Simulation summary

- cubic Y2O3 (Ia-3), F on O's site next to interstitial H, in its lowest form at each charge: HSE06 (remark: the supercell may bias an open shell's anisotropy; not checked against measurements) ε(0/-1) − E<sub>VBM</sub> at ΔV/V = -1.5% (hydrostatic) 5.406 eV, ε(0/-1) − E<sub>VBM</sub> at ΔV/V = +1.5% (hydrostatic) 5.345 eV, thermodynamic transition level 0/-1 above the valence band edge for -2% biaxial strain on (001), in the most stable defect orientation 5.387 eV, thermodynamic transition level 0/-1 above the valence band edge for +2% biaxial strain on (001), in the most stable defect orientation 5.273 eV, CTL (0/-1) from the valence band edge at -1% strain, [110] uniaxial loading, most favourable orientation 5.361 eV, CTL (0/-1) from the valence band edge at +1% strain, [110] uniaxial loading, most favourable orientation 5.355 eV
- m-HfO<sub>2</sub>, Mo<sub>i</sub>, net spin 1 μB at charge +3 and 2 μB at charge +2, in a metastable form at charge +2: DD-r2SCAN (remark: a lower electronic state was found; the host also self-traps holes; such barriers missed their lab check, and real ones can be far lower) height of the crossing point above the initial-state minimum in the configuration coordinate diagram, hole capture at q = +2 2.22 eV, Marcus barrier for hole capture in charge state +2 0.76 eV
- hydroxylated bixbyite In<sub>2</sub>O<sub>3</sub>(111) surface with a bridging OH density of 3.4 nm⁻², reaction O-H* + InCp → O-In* + CpH (first ligand exchange), 1.78 nm² cell: r2SCAN+rVV10 zero-point energy correction to the activation energy from the adsorbed state -0.14 eV, ZPE correction to the apparent activation barrier, measured from the separated reactants -0.11 eV, zero-point energy correction to the adsorption energy before reaction 0.02 eV, ZPE contribution to the overall reaction energy, with reactants and products both at infinite separation -0.01 eV
- a vacancy of O at the 180° domain wall on (010) in polar orthorhombic (Pca21) Hf0.5Zr0.5O2, with the tetragonal pattern kept and the polar layers in register, cations ordered in planes that alternate along c, at +1% biaxial strain across the polar axis, charge 0, defect at (0.25, 0.75, 0.25) of the non-polar parent's cell, 3-fold O site, one defect per 53 Å² of wall, wall moving with oxygen staying in its cation tetrahedron: HSE06 on r2SCAN+rVV10 geometries (remark: not checked against measurements) energy barrier for the DW to step through the point defect, easy direction of motion 0.058 eV, domain-wall step barrier through the defect, harder direction 0.082 eV, overall energy barrier for the domain wall to pass the defect, easier direction 0.300 eV, overall DW propagation barrier across the defect site (harder direction) 0.302 eV, total barrier to moving the same area of domain wall with no defect present 0.206 eV